Computed values

1. the reaction AlH(CH3)2* → AlH(CH3)* + CH3* on Al-terminated Ni2Al3(10-11): RPBE//rev-vdW-DF2 activation barrier relative to the adsorbed reactant 0.31 eV, apparent activation barrier, referenced to the gas-phase reactant -1.02 eV
2. the aqueous cleavage of the In-As bond of In(OH)2(H2O)-AsH2 (a cluster model of InAs) by water, no further explicit waters, etchant at 1 mol/L, hydrolysis: LC-ωPBE-D3(BJ)/SMD//B3LYP-D4 (remark: this method missed its lab check; the metal has fewer neighbors than in many solids, so may react far more easily than its film; the metal may hold too few waters; ωB97M-V's barriers on metals are below measured ones) Gibbs free energy of activation ΔG‡ at 25 °C for the greatest climb from the reactants or any previously reached minimum 100.5 kJ/mol, log10 of the per-bond transition state theory rate in s⁻¹ at 25 °C in pure H2O -4.8
3. adsorbed In atom (In_ad) on free-standing monolayer 1T-HfSe<sub>2</sub>: r²SCAN+rVV10 (remark: a shallow level, mostly set by the cell's size; depends on the cell's size; such values missed their lab check) E(1+/0) - E<sub>VBM</sub> 0.75 eV, E<sub>CBM</sub> - E(1+/0) 0.20 eV, vacuum-referenced (+1/0) charge transition level -5.15 eV
4. the aqueous cleavage of the Ge-O bond of GeH3-OH by water, 3 further explicit waters, in pure water, associative path: r²SCAN-D4/SMD//B3LYP-D4 (remark: this method missed its lab check; in ωB97M-V/SMD it lies below a neighboring minimum, so is no barrier from that side) Gibbs free energy of the first transition state (Ge-O bond formation and 2 H transfers) relative to the separated reactants at 25 °C 78.9 kJ/mol
5. quartz-type GeO<sub>2</sub>, sulfur incorporated on the oxygen sublattice, charge +1, spin 1/2, about C1 symmetry, nucleus: O with 2 Ge at 1.72 to 1.77 Å, 3.09 Å from the atom with the most spin: DFT-HSE06 (remark: a lower, rearranged state exists) ¹⁷O A-tensor eigenvalue of smallest magnitude 3.04 MHz, intermediate-magnitude principal value of the ¹⁷O hyperfine tensor 3.46 MHz, ¹⁷O A-tensor eigenvalue of largest magnitude -4.50 MHz, core-polarization contribution to the ¹⁷O isotropic hyperfine coupling constant 1.81 MHz
6. reaction Ru(Me-amd)2(CO)2* → Ru(CH3NC(CH3)NCH2)(Me-amd)(CO)2* + H* on Ru(10-15) precovered with 5.9 Si per nm², 1.69 nm² cell, Me-amd: N,N'-dimethylacetamidinate: RPBE//rev-vdW-DF2 (remark: an adsorbed state may be short-lived; the reactant is unbound in this method, so this means little) activation barrier relative to the adsorbed reactant 0.78 eV
7. fluorinated m-HfO<sub>2</sub>(001) with 7.6 bridging F/nm², surface Hf atom (bonded to 4 O and 2 F, and to F of the adsorbate; 1.1 Å below the adsorbate-free surface's top heavy atom; one of 2 alike) beside reacted hexafluorobutadiene (split into C4F5 (on Hf and O) and F (on Hf)), adsorbate coverage of 0.95 per nm²: HSE06 ΔSCF on r²SCAN+rVV10 geometries (remark: its lab check passed, but had no case like this; one of several forms of this termination; the surface is metastable, as it has a lower form; other products may be lower; less sure for a transition metal in a compound) Hf 4f7/2 CLS relative to the substrate component 0.17 eV
8. bare Cu(111), one impact of a neutral 25 eV Kr atom, incident along the normal, aimed at a point 0.1 Å from the highest Cu atom, on a line that passes 0.10 Å from Cu at the top and 1.36 Å from Cu 2.1 Å below the top, slab at 0 K, depths below the host's highest atom, negative above it: r²SCAN molecular dynamics (remark: one trajectory, not a mean) distance from the projectile to the nearest atom at 78 fs 2.71 Å, distance from the projectile to the nearest atom at 121.3 fs 2.91 Å, distance from the projectile to the nearest atom at 206.9 fs 3.48 Å, distance from the projectile to the nearest atom at 331.8 fs 3.21 Å, distance from the projectile to the nearest atom at 459 fs 3.20 Å, distance from the projectile to the nearest atom at 542.7 fs 4.51 Å
9. interstitial O near the interface of HfO2 on Si(001), 0.6 Å into the Si from interface 2, the lower (001) face of Si against HfO2, bonded to 2 Si at charge +2, bonded to 2 Si at charge 0: DFT-HSE06 (remark: one site in one model; this method missed its lab check; includes rebonding) mass-weighted atomic displacement on charge capture or emission, ΔQ (+2/0) 18.2 amu^½ Å
10. reaction Hf(N(CH3)2)4* + H* → Hf(N(CH3)2)3* + HN(CH3)2* on Si-terminated HfSi(210) (axes b < c < a): optB88-vdW//rev-vdW-DF2 (remark: this method puts whole depositions too far uphill) reaction energy at infinite separation of the adsorbed species -0.85 eV
11. C_2O≡Si• near the interface of SiO<sub>2</sub> on 3C-SiC(001), 0.8 Å into the 3C-SiC from interface 1, total charge +1, reaction: Si-H + H in a bond of the channel → bare Si + H2: r²SCAN + transition-state theory with a kT/h prefactor (remark: one path at one site in one model; the bonds that change differ from those named; more than one step, with one saddle converged; the same calculation in HSE06 missed its lab check) common logarithm of the forward rate coefficient in s⁻¹, with zero-point correction, at 125 °C -3.3, common logarithm of the forward rate coefficient in s⁻¹, with zero-point correction, at 400 °C 3.5, log10 of the reverse-reaction rate per second with zero-point vibrational energy correction, 125 °C -4.9, log10 of the reverse-reaction rate per second with zero-point vibrational energy correction, 400 °C 2.6
12. amorphous indium zinc oxide with an atomic In:Zn ratio of 2:1, O atom (bonded to 3 In and 1 Zn; 2.95 Å from the defect) at an O vacancy (charge 0; the missing O was bonded to 3 In and 1 Zn; nearest metals In at 1.6 Å, In at 2.1 Å, In at 2.4 Å, Zn at 2.7 Å and In at 3.7 Å): DFT-r2SCAN (remark: not checked against measurements; a learned potential made the glass; it may ionize in a larger cell; with the core hole its sign may differ) O 1s binding energy shift without final-state effects, relative to the O average in the defect-free film 0.39 eV, change in the atom's initial-state O 1s binding energy on introducing the defect 0.24 eV
13. gas-phase oxidative-addition pathway from PtCl₂(CO) + GeH₄ to PtH(GeH₃)Cl₂(CO): ωB97X-D3(BJ) (remark: a species has a lower, rearranged form; the bond is only partly broken in the product) q(Pt) (Hirshfeld, product) 0.33 e
14. amorphous indium zinc oxide with an atomic In:Zn ratio of 1:2, In atom (bonded to 5 O and 1 H; to 5 O without the defect; 1.94 Å from the defect) at an O vacancy holding one H (charge +1; as H on metal; the missing O was bonded to 2 In and 2 Zn; nearest metals Zn at 1.9 Å, In at 2.0 Å, Zn at 2.3 Å, In at 2.4 Å and Zn at 3.3 Å): DFT-r2SCAN (remark: such values missed their lab check, which had only other elements; a learned potential made the glass) nuclear quadrupole interaction constant C_Q(¹¹⁵In) 239 MHz, EFG asymmetry parameter η 0.69
15. hexagonal La2O3 in P-3m1, Zr on La's site next to a vacancy of O, charge 0, spin 1/2, on the O site with 4 La at a mean 2.39 Å, about Cs symmetry, nucleus: La with 7 O at 2.37 to 2.88 Å, 3.62 Å from the atom with the most spin, mean of 2 alike: DFT-HSE06 (remark: this charge is never the stable one) site spin magnetisation (Voronoi-cell integration) 0.041 electrons, p-orbital spin population in the atom's PAW sphere 0.001 electrons, integrated d spin density inside the atomic PAW sphere 0.017 electrons, f-electron spin density integrated over the atomic PAW sphere 0.006 electrons
16. C at the bcc W Σ13 (431)[-111] symmetric tilt boundary, one solute per 1.02 nm² of boundary area: DFT-PBEsol (remark: only its sign in r2SCAN was checked against measurements) Δ(2γ_int) per solute atom in the Rice-Wang model, solute at its most stable site on either fracture surface (negative = embrittling) 0.15 eV
17. aqueous cleavage of the Si-H bond of SiF3-H by F⁻ with NH4⁺, with 3 extra waters treated explicitly, 1 mol L⁻¹ preassembled etchant, via an associative path other than the lowest path identified: LC-ωPBE-D3(BJ)/SMD//B3LYP-D4 (remark: this method missed its lab check; rough, as a constrained structure stands in for a saddle) Gibbs free energy of activation ΔG‡ at 25 °C for the greatest climb from the reactants or any previously reached minimum 65.9 kJ/mol
18. the reaction CH3CH(CH3)OH* → CH3CH(CH2)OH* + H* on Mo(110) precovered with 2.3 acac per nm², 1.75 nm² cell, acac: acetylacetonate: r²SCAN+rVV10//rev-vdW-DF2 (remark: the same calculation in rev-vdW-DF2 missed its lab check on clean surfaces' barriers; the layer has a lower arrangement that the search missed) activation barrier relative to the adsorbed reactant 0.79 eV
19. amorphous indium gallium zinc oxide with an atomic ratio of In:Ga:Zn = 2:1:2, O atom (bonded to 2 In and 1 Zn; 1.70 Å from the defect) at interstitial H (charge -1; as a hydroxyl; nearest metals Ga at 2.3 Å, Zn at 2.4 Å, In at 2.9 Å, Zn at 3.1 Å and In at 3.3 Å): LAK on r²SCAN geometries (remark: such values missed their lab check; a learned potential made the glass; the structure isn't a minimum in HSE06; metals trap two of the electrons, and in HSE06 such forms are almost never as stable as charge +1; includes a lasting rearrangement of the glass; the sign means little, as η is near 1) ¹⁷O C_Q 3.66 MHz
20. Hf<sub>2</sub>Si<sub>2</sub>O<sub>5</sub>N<sub>2</sub> (amorphous), one N2 molecule, at rest in the lowest-energy site of one cell, centered 2.57 Å from the nearest atom of the pristine glass, shortest contact N–O 2.50 Å: r²SCAN+rVV10 (remark: a learned potential made the glass) highest harmonic normal-mode frequency of the gas species with the glass network fixed 2450 cm-1, harmonic vibrational frequency of the guest's 2nd highest mode with the glass atoms frozen 320 cm-1, harmonic vibrational frequency of the guest's 3rd highest mode with the glass atoms frozen 300 cm-1, 4th highest harmonic frequency from the guest-only partial Hessian 240 cm-1, 5th highest harmonic frequency from the guest-only partial Hessian 190 cm-1, 6th highest harmonic frequency from the guest-only partial Hessian 140 cm-1
21. bare wurtzite ZnO(10-10), ordered monolayer of the carboxylic acid C12H24O2 (R-COOH → RCOO* + H*, R = undecyl, H* on a surface anion), 2.98 molecules per nm², 1 per cell: rev-vdW-DF2 number of tail bonds in the gauche conformation 0 per cell, mean number of adsorbate–substrate bonds 2 per molecule, mean d(O_mol–Zn_surf) 2.01 Å
22. OSG (SiCOH) with one methyl group per three Si atoms (modeled as Si<sub>30</sub>C<sub>10</sub>O<sub>55</sub>H<sub>30</sub>), reaction Si-CH3 + HBr → Si-Br + CH4 of one molecule with one Si-CH3 bond, lowest-lying among such bonds considered: PBE0-D3(BJ) on r²SCAN+rVV10 geometries (remark: the same calculation in r2SCAN+rVV10 missed its lab check on reaction energies; the glass is a bond-switching model) reaction energy E<sub>rxn</sub> (w.r.t. the isolated molecule and bare glass, by-product outgassed, negative if downhill) -0.99 eV
23. one Cl atom interacting with a free-standing 1H-MoS<sub>2</sub> monolayer containing one V_S on its top face, translocation transition state: r²SCAN+rVV10 (remark: bonds of the sheet break open; new bonds form within the sheet; the guest pulls one of the sheet's atoms from its place) total magnetic moment 1 μB, magnitude of the largest atomic moment opposing the main one, in its PAW sphere 0.13 μB, largest local magnetic moment (magnitude, within the PAW sphere) 0.80 μB
24. Al in #225, Al-site Rh impurity at the 60° dislocation (b = 1/2⟨110⟩), 1/2⟨110⟩(111) slip system, dislocation line along ⟨110⟩, one defect every 8.5 Å along the dislocation: RPBE on PBEsol geometries (remark: the same calculation in r2SCAN missed its lab check) dislocation binding energy E<sub>b</sub> (E<sub>b</sub> > 0 means attraction) 0.25 eV